| Formula | Symmetry | System | Theory | Remark | A_iso(¹¹⁵In) [MHz] | ¹¹⁵In anisotropic HF coupling A_aniso (A∥ = A_iso + 2A_aniso) [MHz] |
|---|---|---|---|---|---|---|
| ZnGaInO4 | No. 10 | nitrogen interstitial, Ga and Zn ordered in rows, charge +1, spin 1, about Cs symmetry, nucleus: In with 5 O at 2.09 to 2.26 Å and 1 N at 2.26 Å, 2.26 Å from the atom with the most spin, mean of 2 alike | DD-PBE0 on HSE06 geometries | this charge is never the stable one; the isotropic part lacks core polarization | 51.6 | 12.8 |
| bixbyite In2O3 | Ia-3 | Fe on In's site, charge 0, spin 5/2, on the In site with 6 O at a mean 2.19 Å, about C2 symmetry, nucleus: In with 6 O at 2.12 to 2.24 Å, 3.35 Å from the atom with the most spin, mean of 2 alike | PBEsol on HSE06 geometries | the isotropic part lacks core polarization | 2.29 | 0.48 |